DFT results

rev-vdW-DF2 run on alpha-cristobalite SiO2 (101) surface carrying 4.9 × 10¹⁴ single silanols/cm², band of the bend of OH bonded to Si (mixed with the Si-O stretch of O bonded to Mg and Si; one mode per cell) at the reacting site after the step O-SiMe3* + MgCp2 → O-Mg(C5H5)* + Si(C5H5)Me3 (earlier: SiMe3(NMe2) binds at O-H and loses NMe2 as HNMe2), 1.6 nm² cell (remark: such values missed their lab check in r2SCAN+rVV10; the product may have lower forms) finished: harmonic wavenumber = 1034 cm-1